rhombohedral thallium indium ditelluride (TlInTe$_2$) [No. 166] by DFT-r2SCAN -> theoretical density 7.26 g cm⁻³, E$_{compound}$ − E$_{competing}$ phases 80 meV/atom, E$_{coh}$ per atom 2.67 eV per atom, DOS at E$_F$ 0.09 per eV per atom
tetragonal PbIrNaH$_6$ [No. 129] by DFT-r2SCAN -> theoretical density 6.92 g cm⁻³, E$_{compound}$ − E$_{competing}$ phases -47 meV/atom, E$_{coh}$ per atom 3.00 eV per atom